Simulation summary

Formula  Symmetry  Method  Remark  Energy of mixing from Li2CdSiSe3Te and Li2CdSiS3Te in the Cm structure [meV/atom]
Li2CdSiSe2STe  Cm  r²SCAN  doubtful: it includes the strain energy of another functional's geometry  -2.551